Computed values

crystal & symmetry & case & method & remark & substitution energy [eV] \\
\hline
CuIn2S2Se2 & C2 & Br_Se center, 1 out of 10 & N12 & doubtful: it includes the strain energy of another functional's geometry & -0.93 \\